Computed values

TiNbAu (space group P4/nmm), under uniaxial strain of +2.4% in the [100] direction, other dimensions fixed | MACE-MPA-0 (machine-learned potential) | energy relative to the unstrained structure: 6.230 meV per atom | tension-positive uniaxial stress: 4.666 GPa
MgZnPt$_2$O$_6$ (space group R3) | PBEsol | V/N: 10.5 A^3/atom
Al2ScPd3 (space group P4/mmm) | PBEsol | V/N: 15.1 A^3/atom
TiVRu$_2$Si$_4$ (space group P4/mmm) | HSE06 (remark: doubtful: the cells may be in different spin or electronic states, so their differences needn't come from the stated change) | electronic density of states near the Fermi level (within about 0.2 eV): 0.380 states/eV per atom
Na2TaBiO6 (space group R3), -0.8% biaxial strain in the (10-10) plane | r2SCAN | lattice parameter c: 13.71 angstrom | density ρ: 7.205 g/cm^3 | ⟨d$_{NN}$⟩: 2.050 angstrom | shortest center-to-vertex distance in the Na coordination polyhedron: 2.303 angstrom | maximum distance from Na to its first-shell neighbors: 2.322 angstrom | out-of-plane strain ε$_⊥$ for the (10-10) orientation: 0.598 %
LaGa$_2$Cu$_3$O$_6$ (space group C2/m) | PBEsol (remark: doubtful: it relaxed to a cell whose proportions differ from the given one's by over 8%) | V/N: 12.8 A^3/atom
rhombohedral KNbO$_3$ (space group R3m) | PBEsol | average κ$_L$ at 300 K: 8.221 W/m-K | basal-plane (⊥ c) lattice thermal conductivity at T = 300 K: 8.452 W/m-K | lattice thermal conductivity parallel to c (300 K): 7.760 W/m-K | directionally averaged lattice thermal conductivity at 300 K without isotope scattering: 8.268 W/m-K; vs expt.: KNbO3 (orthorhombic, Amm2): thermal conductivity = 4 W/(m K)
Ni2Al (space group Cmc21), at 5 GPa | r2SCAN | V/N: 11.3 A^3/atom